DFT results

r2SCAN predicts that the metal with the most spin at an O vacancy holding one H (charge 0; with one electron trapped on metals) in a-In–Ga–Zn–O with cation ratio In:Ga:Zn = 4:1:1 (remark: not checked against measurements; a learned potential made the glass; this method's Ga and In couplings were 30 to 70% too small in two measured radicals; the isotropic part lacks core polarization; such forms are almost never the stable ones; most sites may ionize in a larger cell; some sites aren't minima in HSE06) has an isotropic ¹¹⁵In hyperfine coupling, mean over 5 sites where that is In of 2816 MHz, an A_iso(¹¹⁵In) (min. of 5 sites where that metal is In) of 1502 MHz, a maximum ¹¹⁵In a_iso across the 5 sites where that metal is indium of 4590 MHz and an A_iso of ¹¹⁵In, 1σ scatter over 5 sites where that is In of 1268 MHz.
harmonic transition-state theory on rev-vdW-DF2 gives the SiH3CH3* → SiH2CH3* + H* step on RhSi(011) with Si termination, MnP prototype, axes b < a < c, and 8.8 Cl per nm² preadsorbed (1.58 nm² cell) (remark: this method missed its lab check on clean surfaces' barriers; may be too fast, as any rise to the separated fragments isn't counted) a log10(k_rev/s⁻¹) at 300 °C, per site at unit coverages of 5.2.
ωB97M-V//ωB97X-D3(BJ) gives the abstraction reaction Cu(dmap)2(g) + H(g) → Cu(CH3N(CH3)CH2C(CH3)O)(dmap)(g) + H2(g) (dmap: 1-dimethylamino-2-propoxide) (remark: this method missed its lab check on activation energies; spin-contaminated) a ΔH‡ (298 K, singlet path, vs. separated reactants) of 2.5 kJ mol⁻¹.
r2SCAN predicts that a C substitutional on As (CAs) in c-BAs (charge -1, Td symmetry, local vibrational mode: the 2nd highest of 4, mostly of atoms other than the defect's C, 3-fold degenerate, in a phonon gap) (remark: its lab check passed, but had no case like this) has a harmonic wavenumber of 583 cm⁻¹ and a harmonic frequency calculated in the 64-atom host supercell with one k-point of 581 cm⁻¹.
r²SCAN on r²SCAN+rVV10 geometries predicts that the adsorbed product of the step O-H* + SiH(NMe2)3 → O-SiH(NMe2)2* + HNMe2 on chlorinated α-Al2O3(0001), with 5.1 terminal Cl and 5.1 bridging OH per nm² (coverage 0.73 per nm²) (remark: the product may have lower forms) has a change in the vacuum energy level from the adsorbate-free to the adsorbate-covered surface of -1.21 eV.
r2SCAN predicts that a Ga atom (with a share of the trapped electrons; neighbours O at 1.86, 1.91 and 1.96 Å; nearest metal Ga at 2.42 Å; 1.7 Å from the defect) at an O vacancy (charge 0; the missing O was bonded to 3 Ga; nearest metals Ga at 1.7 Å, Ga at 2.2 Å, Ga at 2.2 Å, Ga at 3.4 Å and Ga at 3.5 Å) in indium gallium oxide (amorphous, 1 In per 5 Ga) (remark: not checked against measurements; a learned potential made the glass; includes a lasting rearrangement of the glass; with the core hole its sign may differ) has an initial-state Ga 1s core-level binding energy shift relative to the Ga average in the defect-free film of 0.07 eV and an initial-state Ga 1s core-level shift (CLS) from the same atom's binding energy in the pristine structure of 0.00 eV.
rev-vdW-DF2 gives the reaction Ir(EtCp)(chd)* → Ir(cyclo[CH2CHCHCHCHCH])(EtCp)* + H* on Ir(111) precovered with 5.6 NH per nm² (1.61 nm² cell, chd: 1,3-cyclohexadiene) (remark: this method missed its lab check on clean surfaces' barriers; counts from the reactant's rearranged layer; the search may have missed a lower arrangement of the layer; any barrier to entering the layer is left out) an apparent activation barrier, referenced to the gas-phase reactant of 0.29 eV.
r2SCAN predicts that Mo diffusion by exchange with a vacancy in Au (space group Fm-3m) (on Au's site, paired with a vacancy of Au) (remark: this method missed its lab check on differences between solutes) has an activation energy of diffusion with equilibrium vacancies of 1.55 eV and an activation energy of diffusion at a fixed vacancy concentration of 1.11 eV.